Computed values

NaBa$_{4}$Sb$_{3}$O (space group No. 140) by r²SCAN+rVV10 => mean Bader charge (Na) 0.81 e, mean Bader charge (Ba) 1.31 e, mean Bader charge (Sb) -1.54 e, mean Bader charge (O) -1.45 e
BaNb2O6 (space group C2/m) by r²SCAN with spin–orbit coupling => valence spin splitting 0.00 meV, valence spin splitting coefficient α 0.00 eV Å, conduction spin splitting 0.00 meV, conduction spin splitting coefficient α 0.00 eV Å